We ran r²SCAN+U on triclinic Co₃O₆Pa (P-1, no. 2) and found that its computed direct gap Eg^dir is 1.41 eV and its computed band-gap energy (incl. SOC) is 1.04 eV.

We ran DFT-HSE06 on cubic F₃FrZn (Pm-3m, no. 221) and found that its computed direct gap Eg^dir is 5.70 eV, its computed band-gap energy (incl. SOC) is 4.72 eV and its computed Eg^dir (with SOC) is 4.84 eV.